First-principles data

At the r2SCAN+rVV10 level, a near-interface Ga dangling bond backed by three As, HfO2 on GaAs(110) (1.0 Å into the GaAs from interface 2, the lower (110) face of GaAs against HfO2, total charge 0, reaction: Ga• + HF → Ga-F + H) (remark: one path at one site in one model; not checked against measurements) shows a reaction energy for infinitely separated reactants and products of 0.34 eV.